DFT results

With ωB97X-D3(BJ), we obtain for gaseous Zr(OMe)4(PH3) (name: tetramethoxo(phosphine)zirconium) a Hirshfeld charge on Zr of 0.76 e, a lowest Hirshfeld charge on a single methoxo ligand of -0.24 e, a maximum Hirshfeld group charge q(OMe) of an individual methoxo ligand of -0.22 e and a sum of Hirshfeld atomic charges over the phosphine ligand of 0.17 e.